Computed values

cubic ordered In0.75Al0.25As in P-43m, interstitial Mn atom (Mn_i), alloy with ordered site occupancies by DD-RSH-CAM (remark: this charge state isn't settled) → shortest Mn–As bond length, q = +2 2.60 Å
CuAu-ordered Ga0.5Al0.5As, interstitial Mn atom (Mn_i), alloy with ordered site occupancies by DD-RSH-CAM → shortest Mn–As bond length, q = +2 2.54 Å, shortest Mn–As bond length, q = +1 2.50 Å, shortest Mn–As bond length, q = 0 2.54 Å